Formula, Symmetry, Case, Method, Result, measured
C54 titanium disilicide, -, -, r2SCAN meta-GGA, shear modulus G 123 GPa; Young's modulus E 290 GPa, "shear modulus = 115 GPa, Young's modulus = 264 GPa (293 K)"
trigonal Zn3TeSe2, P3m1, -, r2SCAN meta-GGA, bulk modulus B0 59 GPa, -
monoclinic Be10Se11, C2/m, -, r2SCAN+rVV10, magnetization M 0.00 μB per atom, -
monoclinic Hg8Mg23Bi2Te31, Pm, -, HSEsol, enthalpy of formation -0.75 eV/atom, -
tetragonal Bi2Mn2Ba (105) surface, I4/mmm, -, r2SCAN+rVV10, surface energy per unit area 0.63 J/m2, -
orthorhombic dirubidium selenide, Pnma, As_Se, r2SCAN meta-GGA, room-temperature spectral width of the acceptor emission 0.37 eV; HR factor of the defect 41.4, -
monoclinic Ta6TlS4, P21/c, -, r2SCAN meta-GGA, surface energy for the energetically favored orientation and termination 0.16 J/m2, -
CsTa5W4Si18N36, P-6, -, GGA-PBEsol, bulk modulus B0 72 GPa, -
orthorhombic In3SbAs2, Cmc21, -, r2SCAN+rVV10, enthalpy of formation -0.29 eV/atom, -
Se48S7, C2, -, HSE06 hybrid DFT, volume 34.6 Å³ per atom, -
orthorhombic AlHg2Br5, C2221, -, HSEsol, magnetization M 0.00 μB per atom, -
orthorhombic AlBiSr2S5, Pnma, -, r2SCAN+rVV10, ρ_calc 4.28 g/cm³; E_compound − E_competing phases 20 meV/atom; cohesive energy 4.43 eV/atom, -